Simulation summary

Q: What does HSE06 hybrid DFT give for a substitutional chlorine impurity (Cl_O) in amorphous InGaZnO4 prepared by melt quenching at 270 K/ps (where the host O had one 1.82 Å bond to Ga and two bonds to In of 2.14 and 2.32 Å) (remark: a learned potential made the glass; not checked against measurements; one site in one model; includes a lasting rearrangement of the glass)?
A: The energy change on filling the oxygen vacancy from ½Cl2 (charge 0 before and +1 after, Fermi level at the conduction band edge, negative if favourable) is -1.63 eV and the energy change on filling the oxygen vacancy from ½Cl2 (charge +2 before and +1 after, Fermi level at the conduction band edge, negative if favourable) is -1.53 eV.